Simulation summary

rev-vdW-DF2 run on adlayer of atomic Si on Si-terminated hexagonal MoSi2(10-11), simulation cell of 1.07 nm² in the surface plane (remark: at best metastable in rev-vdW-DF2) finished: work function at an adsorbate density of 16.9 nm⁻² = 4.63 eV, average QTAIM (Bader) charge per adsorbate at 16.9 nm⁻² = 0.01 e
r2SCAN+rVV10 run on clean Cu(111) surface, inhibitor layer of (diethylamino)trimethylsilane (bound by SiMe3(NEt2) → SiC7H18N* + ½ H2), A = 1.48 nm², θ = 0.7 molecules nm⁻² (remark: this layer may not form) finished: work function = 3.27 eV